Calculated properties

Q: What does MEAM (force field) give for MnCo7 (space group Fm-3m) (+1% biaxial strain in the (001) plane)?
A: The E_strained − E_unstrained is 1.695 meV/atom and the mean in-plane stress σ_∥ (positive = tensile) is 2.402 GPa.